First-principles data

Task: estimate the r2SCAN+rVV10 result for thallium yttrium oxide (TlYO) (P4/nmm).
Answer: total magnetic moment per atom 0.00 μB/atom

Q: What does r2SCAN meta-GGA give for strontium orthoborate (Sr3(BO3)2) (R-3c)?
A: The ω_max(Γ) without LO-TO splitting is 1238 cm^-1, the wavenumber of the most intense Raman band in the 700–1400 cm⁻¹ region is 907 cm^-1, the differential Raman cross-section per unit volume of the most intense peak between 700 and 1400 cm⁻¹ is 16.3 10⁻⁹ per cm and steradian, the total Raman dS/dΩ (non-LO modes, 700–1400 cm⁻¹) is 19.0 10⁻⁹ per cm and steradian and the fraction of the full spectrum's integrated Raman intensity due to the strongest line from 700 to 1400 cm⁻¹ is 24 %.

Task: estimate the r2SCAN meta-GGA result for lithium zinc iodide (LiZnI5) (C2).
Answer: total magnetic moment per atom 0.00 μB/atom

Task: estimate the r2SCAN meta-GGA result for rubidium lithium oxide (RbLiO) (P4/nmm).
Answer: maximum eigenvalue of the hole effective-mass tensor 6.54 m0, energy separation to the next band at the valence band maximum 0.00 eV, closest approach in energy of the next band to the lowest conduction band in the vicinity of the CBM 2.57 eV and smallest energy separation to the next band among states near the valence band maximum 0.00 eV

Task: estimate the r2SCAN meta-GGA result for intermetallic VMnFeNi (F-43m).
Answer: formation energy from the elements -0.05 eV/atom

Q: What does r2SCAN meta-GGA give for RuCu2AlSi (P4/mmm)?
A: The formation energy from the elements is -0.39 eV/atom.

Q: What does HSE06 hybrid DFT give for Li3Ge4Cl11 (C2)?
A: The computed electronic band gap is 3.21 eV.

Q: What does a calculation of effective masses (r2SCAN on HSE06's structure, without spin-orbit coupling) give for alpha-zinc aluminum sulfide?
A: The direction-averaged hole mass is 0.75 m0, the DOS effective mass of electrons mde is 0.92 m0, the lightest principal electron mass is 0.45 m0, the maximum directional electron effective mass is 0.45 m0, the splitting between the lowest and next conduction bands at the conduction band minimum is 0.00 eV and the hole DOS mass is 5.73 m0.

Q: What does r2SCAN meta-GGA give for ZrNb6 (R-3m)?
A: The cell volume per atom is 18.6 Å^3/atom.

Q: What does DFT (PBEsol) give for strontium antimonide (SrSb3) (Fm-3m)?
A: The theoretical density is 6.47 g/cm³ and the density of states at the Fermi level is 0.59 per eV per atom.

Task: estimate the HSE06 hybrid DFT result for sodium calcium silver antimonide (NaCa2AgSb2) (Pmc21).
Answer: computed electronic band gap 0.89 eV

Task: estimate the r2SCAN meta-GGA result for CuHgSI (Pna21).
Answer: total magnetic moment per atom 0.00 μB/atom

Task: estimate the rev-vdW-DF2 result for GeICl (Pmmn).
Answer: computed electronic band gap 1.47 eV

Task: estimate the r2SCAN meta-GGA result for bismuth aluminum oxide (Bi2Al4O9) (Pbam).
Answer: CBM effective mass 0.60 m0

Task: estimate the DFT-LDA result for cesium aluminum chloride (CsAlCl4) (I41/a).
Answer: TDDFT absorption depth at 30.4 nm 216.5 nm, TDDFT absorption depth at 58.4 nm 13.1 nm, TDDFT reflectance at 30.4 nm 0.27 %, TDDFT reflectance at 58.4 nm 7.3 % and ratio of the absorption depth at 30.4 nm to that at 58.4 nm 16.5

Q: What does r2SCAN+rVV10 give for ordered Cs2Sn0.5Si0.5P2 (C2)?
A: The modulus of rigidity is 7.2 GPa and the Young's modulus E is 19.2 GPa.